First-principles data

ordered Mg₀.₅Zn₀.₅O in P4̄m2 by HSE06 -> computed band gap 3.67 eV; vs expt.: Mg0.5Zn0.5O (alloy): band gap 4.5 eV (film, metastable solid solution)
B₂NAs in P3m1 by HSE06 -> computed band gap 0.31 eV